DFT results

PBEsol run on ScRhNiLi (F-43m, no. 216) (remark: without LO-TO splitting) finished: highest zone-center phonon = 422 cm-1
r2SCAN run on B2NP (P-4m2, no. 115), under uniaxial strain of +2% in the [001] direction finished: calculated band gap = 0.77 eV